Computed values

We ran r2SCAN on Co substituting for Cr in Na2ScCrO4 (space group P2/m) (1 in 4) and found that its net spin moment of the cell is 13 μB.

We ran HSE06 on boron substituting for nitrogen in LiN2U (space group I4_1/amd) (1 in 16) and found that its net spin moment of the cell is 6 μB and its largest spin moment on one atom is 0.915 μB.

When Zr substituting for W in 2H-WS2 (space group P63/mmc) (1 in 8) is calculated with LDA (remark: doubtful), the net spin moment of the cell is 0.003 μB.

When Ra substituting for La in Ba2LaRuO6 (space group P-1) (1 in 4) is calculated with r2SCAN (remark: not the ground state), the net spin moment of the cell is 11 μB.